Simulation summary

* PaV3O6 in R3: r²SCAN maximum local magnetic moment 1.90 Bohr magnetons, magnetization 0.20 T, E(lowest non-FM order) − E(FM) -75 meV per magnetic atom